DFT results

| Compound | Symmetry | Case | Method | Remark | Result |
|---|---|---|---|---|---|
| Mg2LaNbO6 | R3 | - | RPA@r2SCAN | doubtful: it includes the strain energy of another functional's geometry | heat of formation -3.1 eV per atom |
| YCuC2 | Amm2 | - | SCAN+rVV10 | - | mean density of states in a window of roughly ±0.2 eV centred on E_F 0.204 states/eV per atom; average Fermi velocity 5.602 10⁵ m/s |
| Y2AgAuS4 | Pm | - | vdW-DF-cx | doubtful: it includes the strain energy of another functional's geometry | heat of formation -1.4 eV per atom |
| Si2GeSn | R3m | at a pressure of 8 GPa | rSCAN | - | calculated band gap E_g 0.0 eV |
| Cd4Se2STe | Cmmm | - | SevenNet-l3i5 (machine-learned potential) | - | V/N 24 Å^3/atom |
| Sn2BO3Br | P321 | - | optB88-vdW | - | hole effective mass (harmonic mean over directions) 1.145 m0 |
| Ba4P2O | Cmce | +1% biaxial strain in the (001) plane, other dimensions held | DFT-PBEsol | without LO-TO splitting | highest phonon wavenumber at q = 0 (without LO–TO splitting) 376 1/cm |
| BaSrF4 | P4/nmm | SL with (m, n) = (2, 2) | PET-MAD-S 1.6 (machine-learned potential) | - | compression modulus 66 GPa |